crystal  system  theory  result
SiH2Cl2 on an isolated monolayer of WS2  molecularly adsorbed at 0.72 per nm²  r2SCAN+rVV10  shortest nonbonded Si···S distance between adsorbate Si and surface S 3.67 angstrom; maximum change in Si–Cl bond length upon adsorption 0.002 angstrom; maximum change in Si–H bond length upon adsorption 0.001 angstrom
trisilylamine adsorbed on a free monolayer of MoS2, with one top S in 16 missing  coverage 0.72 per nm², intact  r2SCAN+rVV10  shortest nonbonded Si···S distance between adsorbate Si and surface S 3.51 angstrom